First-principles data

## tetragonal ScY2Mg(110) surface (space group No. 123), film thickness 5.0 Å
r²SCAN results
mean distance to the nearest neighbour: 3.135 Å
distance between the film's outermost nuclei: 2.507 Å
shortest distance between two atoms: 3.113 Å

## δ-phase Zr3Y4O12(0001) surface, film thickness 8.8 Å
HSE results
mean distance to the nearest neighbour: 2.078 Å
distance between the film's outermost nuclei: 6.876 Å
shortest distance between two atoms: 2.002 Å

## hexagonal Al2PtIrMg4(11-20) surface (space group No. 187), film thickness 4.3 Å
r²SCAN results
mean distance to the nearest neighbour: 2.578 Å
distance between the film's outermost nuclei: 2.573 Å
shortest distance between two atoms: 2.357 Å

## orthorhombic Al6Ga2Co(010) surface (space group No. 71), film thickness 11.9 Å
r²SCAN results
mean distance to the nearest neighbour: 2.420 Å
distance between the film's outermost nuclei: 11.45 Å
shortest distance between two atoms: 2.335 Å

## TaCo2Al (space group Fm-3m), (110) surface, 6.2 Å film
r²SCAN results
mean distance to the nearest neighbour: 2.493 Å
distance between the film's outermost nuclei: 4.290 Å
shortest distance between two atoms: 2.451 Å

## orthorhombic InI2(001) surface (space group No. 52), film thickness 5.5 Å
HSE results
mean distance to the nearest neighbour: 2.838 Å
distance between the film's outermost nuclei: 4.383 Å
shortest distance between two atoms: 2.734 Å

## orthorhombic CsI2Br(010) surface (space group No. 62), film thickness 13.1 Å
HSE results
mean distance to the nearest neighbour: 3.039 Å
distance between the film's outermost nuclei: 10.97 Å
shortest distance between two atoms: 2.801 Å

## Sc4RhCu2Ga (space group R-3m), (10-10) surface, 4.0 Å film
r²SCAN results
mean distance to the nearest neighbour: 2.586 Å
distance between the film's outermost nuclei: 3.134 Å
shortest distance between two atoms: 2.422 Å

## tetragonal ScGdSi(100) surface (space group No. 139), film thickness 4.2 Å
GGA-PBEsol results
mean distance to the nearest neighbour: 2.738 Å
distance between the film's outermost nuclei: 2.981 Å
shortest distance between two atoms: 2.655 Å

## monoclinic Sn2CuAs3(010) surface (space group No. 9), film thickness 12.4 Å
r²SCAN results
mean distance to the nearest neighbour: 2.442 Å
distance between the film's outermost nuclei: 10.85 Å
shortest distance between two atoms: 2.340 Å

## orthorhombic CoTiGe(100) surface (space group No. 62), film thickness 9.2 Å
r²SCAN results
mean distance to the nearest neighbour: 2.373 Å
distance between the film's outermost nuclei: 8.269 Å
shortest distance between two atoms: 2.318 Å

## Cu2SiS3 (space group Fdd2), (010) surface, 11.0 Å film
HSE results
mean distance to the nearest neighbour: 2.161 Å
distance between the film's outermost nuclei: 9.902 Å
shortest distance between two atoms: 2.060 Å

## trigonal Zn3CdSe2Te2(11-20) surface (space group No. 156), film thickness 4.2 Å
HSE results
mean distance to the nearest neighbour: 2.466 Å
distance between the film's outermost nuclei: 3.115 Å
shortest distance between two atoms: 2.387 Å

## orthorhombic Sn2Se3(001) surface (space group No. 62), film thickness 14.3 Å
r²SCAN results
mean distance to the nearest neighbour: 2.705 Å
distance between the film's outermost nuclei: 13.77 Å
shortest distance between two atoms: 2.662 Å

## tetragonal HfSc2Ge2(100) surface (space group No. 127), film thickness 7.1 Å
r²SCAN results
mean distance to the nearest neighbour: 2.681 Å
distance between the film's outermost nuclei: 5.811 Å
shortest distance between two atoms: 2.545 Å

## Mo4Cr5 (space group I4/mmm), (110) surface, 6.3 Å film
r²SCAN results
mean distance to the nearest neighbour: 2.482 Å
distance between the film's outermost nuclei: 4.103 Å
shortest distance between two atoms: 2.362 Å

## monoclinic Ru2Y4Mg3(110) surface (space group No. 10), film thickness 6.8 Å
r²SCAN results
mean distance to the nearest neighbour: 2.639 Å
distance between the film's outermost nuclei: 6.638 Å
shortest distance between two atoms: 2.466 Å

## hexagonal GaPd2La(10-10) surface (space group No. 194), film thickness 3.8 Å
r²SCAN results
mean distance to the nearest neighbour: 2.615 Å
distance between the film's outermost nuclei: 2.531 Å
shortest distance between two atoms: 2.610 Å

## MnCu2Zn6 (space group C2/m), (010) surface, 3.8 Å film
GGA-PBEsol results
remark: not the ground state
mean distance to the nearest neighbour: 2.542 Å
distance between the film's outermost nuclei: 2.173 Å
shortest distance between two atoms: 2.507 Å

## tetragonal CuAu2Ta(110) surface (space group No. 99), film thickness 6.1 Å
r²SCAN results
mean distance to the nearest neighbour: 2.679 Å
distance between the film's outermost nuclei: 4.331 Å
shortest distance between two atoms: 2.599 Å

## famatinite-type In0.25Ga0.75N(100) surface, film thickness 4.6 Å
HSE results
mean distance to the nearest neighbour: 1.843 Å
distance between the film's outermost nuclei: 3.902 Å
shortest distance between two atoms: 1.475 Å

## trigonal SnAlO3(11-20) surface (space group No. 162), film thickness 5.0 Å
r²SCAN results
mean distance to the nearest neighbour: 1.858 Å
distance between the film's outermost nuclei: 4.115 Å
shortest distance between two atoms: 1.770 Å

## MgZn2S2Te (space group Imm2), (010) surface, 10.2 Å film
HSE results
mean distance to the nearest neighbour: 2.403 Å
distance between the film's outermost nuclei: 8.979 Å
shortest distance between two atoms: 2.299 Å

## Nb5Sn (space group Cmmm), (100) surface, 9.2 Å film
r²SCAN results
mean distance to the nearest neighbour: 2.805 Å
distance between the film's outermost nuclei: 7.092 Å
shortest distance between two atoms: 2.761 Å